With r2SCAN, we obtain for BiCd2Cs2Sb in P4mm an average volume per atom of 38.2 Å^3/atom.
Calculations on HfPtS3Te in P3m1 (in the unit cell of HfSnS3Te) with r2SCAN+rVV10 yield an average distance from each atom to its closest neighbor of 2.544 Å and a mean Pt-site bond distance (CN = 3) of 2.480 Å.
Calculations on Cl2F2Ru in Cmmm with r2SCAN+rVV10 (remark: not the ground state; doubtful) yield a hole conductivity effective mass (directional harmonic mean) of 1.544 m_0.
With PBEsol, we obtain for AlCrHfRu in F-43m a bulk modulus B of 179 GPa.
Calculations on ordered Sc0.4In0.4Ga0.2N in R3m with DD-r2SCANH yield a calculated band gap of 2.11 eV.
Calculations on ordered Hg0.2Zn0.8Se0.2Te0.8 in Cm (P = 6 GPa) with MACE-MPA-0 (machine-learned potential) yield an average volume per atom of 26.8 Å^3/atom.
Calculations on C3LuSc3 in Cc with PBEsol yield an average volume per atom of 13.5 Å^3/atom.
Calculations on Mg3WAu12 in P4/mmm with SevenNet-l3i5 (machine-learned potential) yield an average volume per atom of 17.9 Å^3/atom.
With PET-OMAD-S (machine-learned potential), we obtain for Hg2S6SnZn3 in P1 ([100] axis strained by -3.6%, remaining dimensions unchanged) an elastic strain energy of 8.372 meV per atom and an applied uniaxial stress (σ > 0 for tension) of -3.252 GPa.
Calculations on Cu2GeSe2Te in Imm2 with r2SCAN-L (remark: doubtful: it includes the strain energy of another functional's geometry) yield an enthalpy of formation of -0.21 eV atom⁻¹.
With PET-OMat-S (machine-learned potential), we obtain for NiSiZr in P63mc a single-crystal elastic constant C44 of 110.5 GPa, a Poisson's ratio (Voigt–Reuss–Hill average) of 0.248, an isotropic aggregate V_P of 6.503 km s⁻¹, a polycrystalline transverse sound velocity of 3.764 km s⁻¹ and a θ_D from elastic constants of 500.5 K.
Calculations on HgFe in P4/mmm (on the lattice of PtFe) with LDA+SOC yield a magnetization M of 0.00 μ_B/atom.
With r2SCAN+D3(BJ), we obtain for C16H10HgN4O2 in P-1 an effective mass of electrons of 1.04 m_0.
With PBEsol+DMFT, we obtain for Hf4ZrTi3O4 in Cm a max. long-lived d moment (PM state) of 0.087 μ_B, a maximum instantaneous local moment of a d shell of 1.547 μ_B and a ratio of the quasiparticle effective mass to the band mass of 1.115.
With r2SCAN, we obtain for ordered PbMg0.5Zn0.5S2 in Pmmm a ρ of 5.870 g/cm^3, an average distance from each atom to its closest neighbor of 2.808 Å, a unit cell dimension a of 3.989 Å, a length of lattice vector b of 5.620 Å, a lattice parameter c of 7.978 Å and a mean S-site bond distance (CN = 6) of 2.817 Å.
Calculations on Ag2S4SiZn in Pc (uniaxial strain ε = -1.5% along [010]) with HSE06 yield a calculated band gap of 2.96 eV. As measured, unstrained Ag2S4SiZn (monoclinic, Pc) has a band gap of 3.28 eV (direct).
With PBEsol, we obtain for rhombohedral BiAlO3 in R3c an average volume per atom of 11.0 Å^3/atom.
Calculations on AlGaSe4Sr in P4/nbm with r2SCAN yield a calculated band gap of 2.27 eV.
Calculations on ordered Hf0.5Ti0.5O2 in I-4m2 with SG4 yield a calculated minimum direct energy gap of 2.519 eV.
Calculations on Fe5Ge2 in Ibam (biaxially strained by +2% in the (001) plane, cell otherwise fixed) with SevenNet-0 (machine-learned potential) yield an elastic strain energy of 8.609 meV per atom and a mean biaxial stress (tension positive) of 5.323 GPa.
Calculations on Ge2H4O2SSe in Pc (P = 3 GPa) with r2SCAN+D3(BJ) (remark: doubtful: the result may have an error that comes from the set-up or the analysis) yield an effective mass of electrons of 0.85 m_0.
Calculations on Ge4Ni2TaZr in P4mm with rSCAN yield a calculated band gap of 0.00 eV.
With MN15, we obtain for CrF6Ga in P-3 a calculated band gap of 6.55 eV.
With PBEsol, we obtain for AgAu3Sb in C2/c an average volume per atom of 18.4 Å^3/atom.